We ran DFT (PBEsol) on La2Sr in P-3m1 and found that its density of states within about 0.2 eV of the Fermi level is 1.569 states/eV per atom and its mean Fermi velocity is 2.038 10⁵ m/s. When the (100) Ga6Mg2Ba surface in Immm (8.6 Å film) is calculated with AM05 (remark: doubtful), the density of states within about 0.2 eV of the Fermi level is 0.346 states/eV per atom. When the (110) Ni2PtFe3 surface in P4/mmm (5.5 Å film) is calculated with DFT-LDA, the density of states within about 0.2 eV of the Fermi level is 1.108 states/eV per atom and the largest spin moment on one atom is 3.134 μB. When the (010) Sn2ZnSr surface in P2_1/m (11.3 Å film) is calculated with r2SCAN meta-GGA, the density of states within about 0.2 eV of the Fermi level is 0.390 states/eV per atom. When a (110) surface slab of InPd8 (about 12 Å thick ({100} on the underlying cubic axes)) is calculated with HSE06 hybrid DFT, the density of states within about 0.2 eV of the Fermi level is 0.767 states/eV per atom. When the (110) MgSrBa2 surface in P4mm (15.0 Å film) is calculated with r²SCAN+SOC, the density of states within about 0.2 eV of the Fermi level is 1.366 states/eV per atom. When the (010) InIr surface in C2/m (8.9 Å film) is calculated with r2SCAN meta-GGA, the density of states within about 0.2 eV of the Fermi level is 0.676 states/eV per atom. When the (100) surface of CaNiSb2 in P4/nmm (6.5 Å film) is calculated with HSE06 hybrid DFT, the density of states within about 0.2 eV of the Fermi level is 0.523 states/eV per atom. We ran DFT-LDA on the (001) CrCoP2 surface in P2_1/m (5.8 Å film) and found that its density of states within about 0.2 eV of the Fermi level is 0.928 states/eV per atom, its spin polarisation near the Fermi level is -8.08 % and its largest spin moment on one atom is 0.923 μB. We ran BLYP on the (010) Pt3Fe2 surface in Fdd2 (6.5 Å film) and found that its density of states within about 0.2 eV of the Fermi level is 0.772 states/eV per atom, its spin polarisation near the Fermi level is -43.48 % and its largest spin moment on one atom is 3.232 μB. We ran r2SCAN meta-GGA on AlGa3Co4 in P4/mmm and found that its density of states within about 0.2 eV of the Fermi level is 0.546 states/eV per atom, its shear modulus (Hill average) is 102.2 GPa, its Young's modulus (Hill average) is 262.4 GPa, its elastic constant C11 is 289.7 GPa, its elastic constant C12 is 158.7 GPa and its elastic constant C13 is 157.0 GPa. When the (0001) surface of Sr2PtSn6 in P-3m1 (6.0 Å film) is calculated with DFT (PBEsol) (remark: doubtful), the density of states within about 0.2 eV of the Fermi level is 0.649 states/eV per atom.